DFT (r2SCAN) run on amorphous gallium zinc oxide with an atomic Ga:Zn ratio of 1:1, O atom (neighbours Ga at 1.81 Å (which has 4 O), Ga at 1.84 Å (4 O), Zn at 2.11 Å (4 O); 3.52 Å from the defect) at an O vacancy (charge +2; the missing O was bonded to 2 Ga and 1 Zn; nearest metals Zn at 2.5 Å, Ga at 2.9 Å, Ga at 2.9 Å, Zn at 2.9 Å and Ga at 3.1 Å) (remark: such values missed their lab check; a learned potential made the glass; includes a lasting rearrangement of the glass) finished: ¹⁷O QCC (C_Q) = 4.48 MHz, quadrupolar asymmetry parameter ηQ = 0.59
LAK on r2SCAN geometries run on a-InGaZnO (In:Ga:Zn = 10:1:1), O atom (neighbours Zn at 1.99 Å (which has 4 O), In at 2.10 Å (6 O), In at 2.11 Å (6 O), In at 2.21 Å (4 O); 2.76 Å from the defect) at an O vacancy holding one H (charge -1; as H on metal; the missing O was bonded to 4 In; nearest metals In at 2.0 Å, In at 2.0 Å, In at 2.5 Å, In at 2.5 Å and Zn at 3.4 Å) (remark: such values missed their lab check; a learned potential made the glass; it may ionize in a larger cell; metals trap two of the electrons, and in HSE06 such forms are almost never as stable as charge +1) finished: ¹⁷O QCC (C_Q) = 1.53 MHz, quadrupolar asymmetry parameter ηQ = 0.49
DFT (r2SCAN) run on amorphous indium zinc oxide with an atomic In:Zn ratio of 1:1, O atom (neighbours Zn at 1.91 Å (which has 4 O), Zn at 1.91 Å (4 O), In at 2.11 Å (5 O); 3.05 Å from the defect) at interstitial H (charge -1; as H on metal; nearest metals Zn at 1.6 Å, Zn at 1.7 Å, In at 3.3 Å, Zn at 3.5 Å and In at 3.6 Å) (remark: such values missed their lab check; a learned potential made the glass; usually not the lowest form at this charge) finished: ¹⁷O QCC (C_Q) = 4.57 MHz, quadrupolar asymmetry parameter ηQ = 0.48
LAK on r2SCAN geometries run on amorphous indium zinc oxide with an atomic In:Zn ratio of 1:3, O atom (bonded to 2 In and 2 Zn; 2.83 Å from the defect) at an O vacancy (charge 0; the missing O was bonded to 2 In and 2 Zn; nearest metals In at 1.5 Å, In at 2.0 Å, Zn at 2.5 Å, Zn at 2.9 Å and Zn at 3.0 Å) (remark: such values missed their lab check; a learned potential made the glass; includes a lasting rearrangement of the glass) finished: ¹⁷O QCC (C_Q) = -3.19 MHz
LAK on r2SCAN geometries run on amorphous indium zinc oxide with an atomic In:Zn ratio of 5:1, O atom (bonded to 2 In and 1 Zn; 2.90 Å from the defect) at interstitial H (charge -1; as a hydroxyl; nearest metals Zn at 2.5 Å, Zn at 2.6 Å, In at 2.7 Å, In at 2.7 Å and In at 2.8 Å) (remark: such values missed their lab check; a learned potential made the glass; it may ionize in a larger cell; metals trap two of the electrons, and in HSE06 such forms are almost never as stable as charge +1) finished: ¹⁷O QCC (C_Q) = 4.13 MHz
DFT (r2SCAN) run on amorphous In-Ga-Zn oxide (In:Ga:Zn = 1:2:1), O atom (bonded to 2 In, 1 Ga and 1 Zn; 3.14 Å from the defect) at an O vacancy (charge +2; the missing O was bonded to 2 Ga and 1 Zn; nearest metals Zn at 2.1 Å, Ga at 2.3 Å, Ga at 2.9 Å, Ga at 3.0 Å and Zn at 3.7 Å) (remark: such values missed their lab check; a learned potential made the glass) finished: ¹⁷O QCC (C_Q) = 2.19 MHz, quadrupolar asymmetry parameter ηQ = 0.14
DFT (r2SCAN) run on Ga2O3 in the amorphous phase, O atom (bonded to 3 Ga; 2.41 Å from the defect) at interstitial H (charge -1; as H on metal; nearest metals Ga at 1.6 Å, Ga at 2.0 Å, Ga at 2.7 Å, Ga at 2.9 Å and Ga at 2.9 Å) (remark: such values missed their lab check; a learned potential made the glass; usually not the lowest form at this charge) finished: ¹⁷O QCC (C_Q) = 5.56 MHz, quadrupolar asymmetry parameter ηQ = 0.26
LAK on r2SCAN geometries run on a-InGaZnO (In:Ga:Zn = 3:2:1), O atom (bonded to 1 In, 1 Ga and 1 Zn; 2.62 Å from the defect) at interstitial H (charge +1; as a hydroxyl; nearest metals In at 2.3 Å, In at 2.5 Å, In at 2.6 Å, Zn at 2.7 Å and In at 2.8 Å) (remark: such values missed their lab check; a learned potential made the glass) finished: ¹⁷O QCC (C_Q) = 4.73 MHz
DFT (r2SCAN) run on amorphous indium gallium oxide with an atomic In:Ga ratio of 2:1, O atom (bonded to 4 In at 2.07 to 2.46 Å), defect-free, quenched sample 7 (remark: such values missed their lab check; a learned potential made the glass) finished: ¹⁷O QCC (C_Q) = 2.00 MHz, quadrupolar asymmetry parameter ηQ = 0.85
LAK on r2SCAN geometries run on amorphous indium gallium oxide with an atomic In:Ga ratio of 1:2, O atom (bonded to 2 In and 1 Ga; 3.40 Å from the defect) at an O vacancy (charge 0; the missing O was bonded to 2 In and 2 Ga; nearest metals In at 1.8 Å, Ga at 2.1 Å, Ga at 2.1 Å, In at 2.6 Å and Ga at 3.3 Å) (remark: such values missed their lab check; a learned potential made the glass) finished: ¹⁷O QCC (C_Q) = 5.34 MHz
HSE06 on r2SCAN geometries run on a-InGaZnO (In:Ga:Zn = 2:1:2), O atom (bonded to 1 In, 1 Ga and 2 Zn at 1.80 to 2.23 Å), defect-free, quenched sample 6 (remark: such values missed their lab check; a learned potential made the glass) finished: ¹⁷O QCC (C_Q) = -2.79 MHz
HSE06 on r2SCAN geometries run on amorphous InGaZnO4 (cooled at 3 K/ps), O atom (bonded to 2 In and 1 Zn; 3.59 Å from the defect) at an O vacancy with one H 2.2 Å away (charge -1; as H on metal; the missing O was bonded to 1 In, 1 Ga and 2 Zn; the metals nearest to the vacant site are Ga at 1.7 Å, Zn at 1.8 Å, Zn at 2.3 Å, In at 2.4 Å and Zn at 2.9 Å) (remark: such values missed their lab check; a learned potential made the glass; metals trap two of the electrons, and in HSE06 such forms are almost never as stable as charge +1) finished: ¹⁷O QCC (C_Q) = 4.22 MHz
HSE06 on r2SCAN geometries run on amorphous Ga-Zn oxide (Ga:Zn = 1:2), O atom (bonded to 1 Ga and 3 Zn; 2.54 Å from the defect) at an O vacancy with one H 3.8 Å away (charge -1; as H on metal; the missing O was bonded to 2 Ga and 1 Zn; the metals nearest to the vacant site are Zn at 1.7 Å, Ga at 1.8 Å, Zn at 2.1 Å, Zn at 2.4 Å and Zn at 2.8 Å) (remark: such values missed their lab check; a learned potential made the glass; metals trap two of the electrons, and in HSE06 such forms are almost never as stable as charge +1) finished: ¹⁷O QCC (C_Q) = -2.90 MHz
DFT (r2SCAN) run on amorphous In-Ga-Zn oxide (In:Ga:Zn = 2:1:3), O atom (bonded to 2 In, 1 Ga and 1 Zn; 3.82 Å from the defect) at interstitial H (charge +1; as a hydroxyl; nearest metals Zn at 2.4 Å, In at 2.5 Å, Zn at 2.7 Å, In at 2.7 Å and Ga at 3.0 Å) (remark: such values missed their lab check; a learned potential made the glass; includes a lasting rearrangement of the glass) finished: ¹⁷O QCC (C_Q) = 3.60 MHz, quadrupolar asymmetry parameter ηQ = 0.76
LAK on r2SCAN geometries run on a-InGaZnO (In:Ga:Zn = 1:1:2), O atom (bonded to 2 Ga and 1 Zn; 3.88 Å from the defect) at interstitial H (charge -1; as a hydroxyl; nearest metals Zn at 2.4 Å, Zn at 2.5 Å, Zn at 2.5 Å, Ga at 2.5 Å and Zn at 2.9 Å) (remark: such values missed their lab check; a learned potential made the glass; it may ionize in a larger cell; metals trap two of the electrons, and in HSE06 such forms are almost never as stable as charge +1) finished: ¹⁷O QCC (C_Q) = 4.97 MHz
LAK on r2SCAN geometries run on a-InGaZnO (In:Ga:Zn = 2:3:1), O atom (bonded to 3 In and 1 Zn; to 2 In and 1 Zn without the defect; 3.17 Å from the defect) at an O vacancy holding one H (charge -1; as H on metal; the missing O was bonded to 1 In, 2 Ga and 1 Zn; nearest metals Ga at 1.6 Å, Ga at 1.8 Å, Zn at 2.5 Å, In at 2.8 Å and Ga at 3.3 Å) (remark: such values missed their lab check; a learned potential made the glass; metals trap two of the electrons, and in HSE06 such forms are almost never as stable as charge +1) finished: ¹⁷O QCC (C_Q) = 2.55 MHz